Q: What does ωB97M-V/SMD//B3LYP-D4 give for Ge–Si bond scission in Ge(SiH3)2(OH)-SiH3, a molecular model of SiGe, via acidic hydrolysis with H3O⁺ in water (3 further explicit waters, etchant at 1 mol/L, direct path with no adduct) (remark: this method missed its lab check; probably too high, as the hydronium must stay beside the bond)?
A: The G_rel of the reactant complex (RC) at 25 °C, with the infinitely separated reactants set to zero is 20.3 kJ mol⁻¹, the activation free energy with respect to the isolated reactants at 25 °C (Ge–Si scission with Ge–O formation and H transfer) is 181.1 kJ mol⁻¹ and the ΔG of the product complex vs. separated reactants (25 °C) is 11.5 kJ mol⁻¹.

Task: estimate the r2SCAN-D4/SMD//B3LYP-D4 result for NH3-mediated aqueous Si–N bond hydrolysis in the Si(OSiH3)3-NHSiH3 cluster model of SiO_xN_y (3 further explicit waters, etchant at 1 mol/L, associative path) (remark: this method missed its lab check).
Answer: G_rel of the reactant complex (RC) at 25 °C, with the infinitely separated reactants set to zero 30.0 kJ mol⁻¹, G(TS1) − G(separated reactants) for Si–O formation at 25 °C 49.9 kJ mol⁻¹, ΔG of the first intermediate (adduct) vs. separated reactants at 25 °C 45.3 kJ mol⁻¹, Gibbs free energy change from the separated reactants to the second intermediate, an adduct, at 25 °C 24.9 kJ mol⁻¹, G_rel of the 3rd TS (H transfer, T = 25 °C, zero at separated reactants) 49.2 kJ mol⁻¹ and Int3 adduct free energy vs. free reactants (25 °C) 23.0 kJ mol⁻¹

Q: What does LC-ωPBE-D3(BJ)/SMD//B3LYP-D4 give for Si–O bond cleavage in SiH2(GeH3)-OH (a cluster model of SiGe) by H3PO4 in aqueous solution (3 further explicit waters, etchant at 1 mol/L, direct path with no adduct) (remark: this method missed its lab check)?
A: The G_rel of the reactant complex (RC) at 25 °C, with the infinitely separated reactants set to zero is 23.4 kJ mol⁻¹, the relative free energy of the TS (Si-O formation, Si-O cleavage and 3 H transfers, separated reactants = 0, 25 °C) is 64.6 kJ mol⁻¹ and the ΔG of the product complex vs. separated reactants (25 °C) is 6.0 kJ mol⁻¹.

Task: estimate the DLPNO-CCSD(T)/CBS//B3LYP-D4 plus ωB97M-V/SMD solvation result for the aqueous cleavage of the Si-N bond of SiCl(OH)2-NHSiH3 (a cluster model of nitride with leftover Cl) by two HF (3 further explicit waters, etchant at 1 mol/L, its parts already together, associative path) (remark: this method missed its lab check).
Answer: G_rel of the reactant complex (RC) at 25 °C, with the infinitely separated reactants set to zero 32.3 kJ mol⁻¹, free energy of activation from the separated reactants to the first transition state at 25 °C (Si–F bond formation with 2 hydrogen transfers) 58.7 kJ mol⁻¹, ΔG of the first intermediate (adduct) vs. separated reactants at 25 °C 17.3 kJ mol⁻¹, ΔG(separated reactants → TS2) at 25 °C (H transfer) 19.0 kJ mol⁻¹, Gibbs free energy change from the separated reactants to the second intermediate, an adduct, at 25 °C -17.8 kJ mol⁻¹ and ΔG‡ for Si-N bond cleavage via TS3 measured from the separated reactants at 25 °C 4.4 kJ mol⁻¹